Calculations on Cr2Cu5Ga3 [P2_1/m, monoclinic] with r²SCAN yield a calculated VBM–CBM gap of 0.00 eV.
With r²SCAN, we obtain for CuIn3Si2 [C2/m, monoclinic] a mean atomic volume of 21.9 Å3/atom.
Calculations on VMoC [P2_1/c, monoclinic] with r²SCAN yield a magnetization M of 0.00 Bohr magnetons per atom.
Calculations on MnFeCo2 [Pmm2, orthorhombic] with OFR2 yield a largest atomic magnetic moment of 2.38 μ_B, a μ_0M of 0.00 T and an abs(P(E_F)) of 0.00 %.